[ωB97X-D3(BJ)] gaseous Ru(C2H4)(CO)4, name: tetracarbonyl(ethylene)ruthenium: zero-point energy = 2.410 eV
[ωB97X-D3(BJ)] gaseous Cu(C2H4), name: (ethylene)copper: zero-point energy = 1.428 eV, lowest harmonic wavenumber = 118 cm-1, highest harmonic wavenumber = 3263 cm-1
[ωB97X-D3(BJ)] gaseous Ir(PF3)4⁻, singlet, anion of: tetrakis(trifluorophosphine)iridium: zero-point energy = 1.147 eV
[ωB97X-D3(BJ)] gaseous CrH2⁻, sextet, anion of: chromium dihydride: zero-point energy = 0.197 eV
[ωB97X-D3(BJ)] gaseous SnF(OH)3⁺, doublet, cation of: fluorotrihydroxotin: zero-point energy = 1.135 eV, lowest harmonic wavenumber = 113 cm-1, highest harmonic wavenumber = 3812 cm-1
[ωB97X-D3(BJ)] gaseous Rh(allyl)2, name: bis(allyl)rhodium: zero-point energy = 3.875 eV
[ωB97X-D3(BJ)] gaseous CrO2HEt, name: ethylhydridodioxochromium: zero-point energy = 2.184 eV
[ωB97X-D3(BJ)] gaseous HfCpMe⁻, doublet, anion of: (cyclopentadienyl)(methyl)hafnium: zero-point energy = 3.127 eV
[ωB97X-D3(BJ)] gaseous SnMe3Cl, name: chlorotrimethyltin: zero-point energy = 2.992 eV
[ωB97X-D3(BJ)] gaseous ZrH4⁻, doublet, anion of: zirconium tetrahydride: zero-point energy = 0.493 eV, lowest harmonic wavenumber = 412 cm-1, highest harmonic wavenumber = 1516 cm-1
[ωB97X-D3(BJ)] gaseous BH2(vinyl)⁺, doublet, cation of: vinylborane: zero-point energy = 1.622 eV, lowest harmonic wavenumber = 272 cm-1, highest harmonic wavenumber = 3240 cm-1
[ωB97X-D3(BJ)] gaseous SiF3(SMe)⁺, doublet, cation of: trifluoro(methanethiolato)silane: zero-point energy = 1.317 eV
[ωB97X-D3(BJ)] gaseous AlMe2Br⁺, doublet, cation of: bromodimethylaluminium: zero-point energy = 1.926 eV
[ωB97X-D3(BJ)] gaseous LaCl3(OMe2), name: trichloro(dimethyl ether)lanthanum: zero-point energy = 2.310 eV
[ωB97X-D3(BJ)] gaseous mmp, name: 1-methoxy-2-methyl-2-propoxyl radical: zero-point energy = 4.260 eV
[ωB97X-D3(BJ)] gaseous Fe(CO)3(N2), name: tricarbonyl(dinitrogen)iron: zero-point energy = 0.858 eV